With G0W0 with spin-orbit coupling, we obtain for γ-Ta2Ba4O9 (P6_3/m) a calculated band gap of 6.09 eV.
Calculations on In(OH)S (Cmc21) with HSE06+D3 yield a volume of 13.9 Å³/atom.
Calculations on HfSrSiO5 (C2/c) with HSE yield a calculated least direct gap of 6.52 eV.
With r²SCAN, we obtain for the (210) facet of SnIrPa (F-43m) a surface energy of 1.52 J/m2.
Calculations on the (01-18) facet of Be3Ti (R-3m) with r2SCAN+rVV10 yield a surface energy of 2.86 J/m2.
With r²SCAN, we obtain for TlNi17Nb3Ta2Sb2 (P4/mmm) a mean surface energy of the equilibrium shape of 0.65 J/m², a share of the equilibrium shape on its main form of face of 79 %, a flatness of the equilibrium shape of 6.88, an elongation of the equilibrium shape of 1, a sphericity of the equilibrium shape of 0.53 and a formation energy of a 5 nm particle of -0.124 eV per atom.
Calculations on Be31La2Si2 (P-3) with r²SCAN yield a formation energy of -0.08 eV/atom.
Calculations on CsCu2PaSe4 (C2/m) with an optimally tuned hybrid (PBE-based) yield a tuned share of exact exchange at short range of 30.4 % and a spread of the Wannier function that it's tuned on of 2.89 Å².
With r2SCAN+U, we obtain for Mn3Si2O25P6 (R-3c) a density of 2.95 g/cm³ and an energy above competing phases of 13 meV/atom.
Calculations on SnO5S (C2/c) with HSE yield a magnetic moment of 0.00 μB/atom.
With r2SCANh, we obtain for W7HfCa23PoO48 (P-1) a density of 5.42 g/cm³.
Calculations on ZnLaSrSbO6 (Pc) with QSGW yield a least direct gap by QSGW of 5.93 eV.
Calculations on the (21-31) surface of Sc3GaO6 (R-3) with r²SCAN yield an adsorption energy of whole H2 in r2SCAN of -0.16 eV.
With r²SCAN, we obtain for Sn2IrGe (P2_1/c) a formation energy of -0.15 eV/atom.
With HSE, we obtain for HfNa2GeO5 (P2_12_12_1) a calculated least direct gap of 5.04 eV.
With r²SCAN, we obtain for VTi3CaSiN3 (Cmcm) a density of 4.22 g/cm³, an energy above competing phases of 82 meV/atom, a cohesive energy of 5.83 eV/atom and a states at Fermi level of 0.35 per eV per atom.
Calculations on In2MgK2Cs2As4 (Pbcm) with r2SCAN+rVV10 yield a bulk modulus of 23 GPa.
Calculations on AuHf30SnC15TeBr28 (Cm) with r²SCAN yield a formation energy of -1.28 eV/atom.
With r2SCAN+U, we obtain for SrLa3MgCoO8 (Cm) a density of 6.36 g/cm³.
With r2SCAN+rVV10, we obtain for ZrSiSe (I4/mmm) a formation energy of -1.19 eV/atom.
With the study of a defect in HSE06 (with r2SCAN's lattice and size correction), we obtain for H at an interstitial site in Hf3CeO8 (P-1) a defect's deepest level by HSE06, from the nearer band edge of 0.76 eV, an interstitial hydrogen's donor level below the conduction-band bottom, by HSE06 of 0.76 eV and a formation energy of interstitial H⁺ at the valence-band top, from H2 gas, by HSE06 of -2.03 eV.
Calculations on actinium(III) iodide (P2_1/m) with r2SCAN+rVV10 yield a formation energy of -1.80 eV/atom.
With GGA-PBEsol, we obtain for cobalt monoselenide (R3m) a shear modulus of 70 GPa and a Young's modulus of 178 GPa.
With r²SCAN, we obtain for InZr3 (Pmma) a magnetic moment of 0.00 μB/atom.